Crystal & Symmetry & System & Method & Result & experiment \\
\hline
L12 FePd$_3$ & Pm$\bar{3}$m & - & WC & net spin moment 1.08 μ_B/atom & saturation moment per atom = 1 μB (Cu3Au type, approximate value) \\
Mg3SeTe2 & P3m1 & -1% biaxial strain in the (0001) plane & DFT-LDA & ΔE vs. the undeformed cell 1.308 meV/atom; mean in-plane stress σ$_∥$ (positive = tensile) -0.718 GPa & - \\